Calculated properties

| Crystal | Symmetry | Case | Functional | Remark | Result |
|---|---|---|---|---|---|
| NiSi2 | Fm-3m, #225 | free-standing wire, 0.86 nm across and running along [100],, 24 atoms per repeat, as Ni8Si16, 300 K, current along the wire | r2SCAN meta-GGA | not checked against measurements; magnetic here, unlike the bulk, perhaps spuriously; another spin state competes | ballistic conductance 4.79 G₀; ballistic conductance per unit area 0.641 ×10¹⁵ S/m²; ratio of ballistic conductance per cross-sectional area to that of the bulk 1.23; conductivity relative to bulk at the same constant relaxation time 0.699; majority-spin ballistic conductance fraction G_maj/(G_maj + G_min) 54 % |
| Pt | Fm-3m, #225 | free-standing wire, 0.46 nm across and running along [110],, 3 atoms per repeat, 300 K, current along the wire | DFT (PBEsol) | not checked against measurements; functionals differ widely on its moments; its moments gain little, and may vanish with more k-points | ballistic conductance 5.43 G₀; ballistic conductance per unit area 2.58 ×10¹⁵ S/m²; ratio of ballistic conductance per cross-sectional area to that of the bulk 1.21; conductivity relative to bulk at the same constant relaxation time 1.13; majority-spin ballistic conductance fraction G_maj/(G_maj + G_min) 50 % |
| IrAl | Pm-3m | free-standing 1.56 nm diameter [111] nanowire, 74 atoms per repeat, as Al37Ir37, 300 K, current along the wire | PBEsol on rescaled r²SCAN geometries | not checked against measurements; the k-mesh may miscount a channel | ballistic conductance 9.70 G₀; ballistic conductance per unit area 0.393 ×10¹⁵ S/m²; ratio of ballistic conductance per cross-sectional area to that of the bulk 1.21; conductivity relative to bulk at the same constant relaxation time 0.488 |
| Cu | Fm-3m, #225 | free-standing wire, 1.02 nm across and running along [110],, 18 atoms per repeat, 300 K, current along the wire | PBEsol on rescaled r²SCAN geometries | not checked against measurements | ballistic conductance 11.4 G₀; ballistic conductance per unit area 1.09 ×10¹⁵ S/m²; ratio of ballistic conductance per cross-sectional area to that of the bulk 0.924; conductivity relative to bulk at the same constant relaxation time 0.812 |